Calculated properties

compound, space group, system, functional, remark, result
RuIr, P-6m2, -, DFT-r2SCAN, -, a 2.718 angstrom; unit cell dimension c 17.33 angstrom
In2GaBAs4, Pm, "Se at the As position (site 7 of 8), 1 out of 16", DFT-PBEsol, doubtful, ΔE_sub -0.23 eV
AgAuPdSn, F-43m, "(110) surface plane, film thickness 13.8 Å", PET-OMat-S (machine-learned potential), "doubtful: the cells may differ in a second way, such as a distortion that only some of them made, so their differences needn't come from the stated change", surface energy σ 0.64 J m⁻²
LaIn3Bi2, C2/c, "(001) surface, 4.6 Å film", DFT-HSE06, doubtful: it includes the strain energy of another functional's geometry, surface energy σ 0.43 J m⁻²
hafnium trisulphide (HfS3), P21/m, "Ni at the S position (site 3 of 3), x_Ni = 8.33%", rVV10, -, a 5.131 angstrom; unit-cell parameter b 3.619 angstrom; unit cell dimension c 9.035 angstrom; mean dopant–neighbour distance over the 4 closest atoms 2.699 angstrom; change in average atomic volume -0.938 %
MgCdZn4S6, Cm, -, DFT-HSE06, doubtful: it includes the strain energy of another functional's geometry, mixing energy relative to MgZn2S3 and CdZn2S3 in the Cmc21 structure 0.458 meV/atom
Zr6Bi2As, P31m, "Sb at the Bi position, 1 out of 6", DFT-HSE06, -, average DOS within approximately ±0.4 eV of the Fermi level 0.607 states/eV per atom
In3GaNAs3, Cm, "(010) surface plane, film thickness 8.1 Å", DFT-r2SCAN, -, surface energy σ 0.46 J m⁻²
potassium monoferrite (KFeO2), I-42d, "Pb at the Fe position, 1 out of 8", DFT-PBEsol, -, net spin magnetisation per cell 4 μ_B; max. atomic spin moment m_s 3.243 μ_B
ScPd2In7, I4/mmm, -, DFT-PBEsol, without LO-TO splitting, ω_max(Γ) 192 cm^-1
PdIn, C2/m, "(100) surface plane, film thickness 12.2 Å", HISS, doubtful: it includes the strain energy of another functional's geometry, surface energy σ 1.43 J m⁻²
BaAgSeF, P4/nmm, "(100) surface, 8.6 Å film", DFT-HSE06, -, conduction band minimum below the vacuum level 2.18 eV
LaCuHf2N4, Cmcm, "S substituting for N (next to 4 Hf), 1 in 16", DFT-r2SCAN, doubtful: two programs disagree under PBEsol, ΔE_sub 0.31 eV
La4Pt3Zn, Pmm2, "neutral Pt vacancy (site 1 of 3), 32-atom supercell, elemental reference states", PET-OMat-S (machine-learned potential), -, ΔE_f 2.33 eV
MgHg3Te4, R3m, "(11-20) surface plane, film thickness 4.6 Å", HSEsol, -, conduction band minimum below the vacuum level 3.46 eV
Au2Cu3, I4/mmm, -, DFT-r2SCAN, -, enthalpy of formation -0.04 eV per atom
Hf3O, P6322, "(11-20) surface plane, film thickness 11.0 Å", DFT-PBEsol, -, average DOS within approximately ±0.2 eV of the Fermi level 0.726 states/eV per atom
SrHN, Cmcm, "(110) surface plane, film thickness 12.0 Å", TM, -, conduction band minimum below the vacuum level 1.79 eV
Ag2Zn3Ga2, C2/m, "(001) surface plane, film thickness 19.6 Å", DFT-PBEsol, -, surface energy σ 0.76 J m⁻²
SrMg2I6, C2/m, "sheet, 1 layer", HSE06+D3, -, calculated band gap E_g 4.61 eV
Au4Sn2Bi3, C2/m, "(110) surface plane, film thickness 7.9 Å", DFT-r2SCAN, -, WF 4.34 eV
TiNbMo5, Fmm2, "(100) surface plane, film thickness 7.9 Å", PET-OMAD-S (machine-learned potential), -, surface energy σ 3.13 J m⁻²
fluorite-type PtSn2, -, -, vdW-DF3-opt1, -, average DOS within approximately ±0.4 eV of the Fermi level 0.387 states/eV per atom
La2Cu2O5, Pbam, -, AM05, -, average DOS within approximately ±0.4 eV of the Fermi level 0.246 states/eV per atom
CaNb11Au4, C2, pair in the middle configuration, PET-OMAD-S (machine-learned potential), -, pair interaction energy E_int (negative values indicate attraction) -0.114 eV
Mo8CP3, P422, -, DFT-r2SCAN, -, enthalpy of formation -0.15 eV per atom
CdAt2, R-3m, "sheet, 4 layers", HSE06+D3, -, electron band mass 0.16 m_e
WMo3Se4Te4, Cm, "sheet, 2 layers", r²SCAN+D3(BJ), doubtful, harmonic average of the effective mass of holes over crystal directions 1.607 m_e
TiAl2, I4/mmm, "Hg substituting for Al, 1 in 18", PET-MAD-S 1.6 (machine-learned potential), -, ΔE_sub 1.07 eV
yttrium disulfide (YS2), P21/c, "(001) surface plane, film thickness 3.9 Å", DFT-r2SCAN, -, VBM depth below vacuum 6.50 eV
Ta6VC7, R-3m, "Nb substituting for Ta (site 3 of 3), 16.7% Nb", LDA (VWN), -, average DOS within approximately ±0.4 eV of the Fermi level 0.370 states/eV per atom
SrGe, -, "(001) film, about 10 Å thick, with Ca for the outermost Sr", SCAN+rVV10, -, average DOS within approximately ±0.2 eV of the Fermi level 0.336 states/eV per atom